the gas-phase ion-pair formation e⁻ + SeOF3 → SeF3⁺ + O⁻ + e⁻ by B2GP-PLYP-D3(BJ)//ωB97X-D3(BJ) (remark: not checked against measurements) → thermodynamic threshold (T = 0 K) 9.99 eV